Computed values

At the VASP (PBEsol with hybrid band edges) level, SnSe, doped with 10^19.77 cm⁻³ Na, grown at 590 °C with anion share 1 shows a log10 hole carrier concentration (cm-3) of 19.80, a log₁₀(compensating charge density/cm⁻³) of 15.59 and a dopant chemical potential relative to saturation of -0.190 eV.

At the r2SCAN+rVV10 level, CsN2 (Immm) shows a formation energy from the elements of -0.3 eV per atom.

According to r2SCAN+rVV10, orthorhombic K2Cu5Te5 (Cmcm, orthorhombic) has a mean atomic volume of 25 Å³ per atom.

According to VASP (PBEsol with hybrid band edges), germanium-doped BP containing 40 mol% BAs, with a dopant concentration of 10^16.8 cm⁻³, after growth in 10^−3 bar of hydrogen at 900 °C and anion share 0 followed by annealing at 575 °C has a log10 hole carrier concentration (cm-3) of 16.73, a log10 of the solubility limit in cm⁻³ of 17.61 and a dopant chemical potential relative to saturation of -0.289 eV.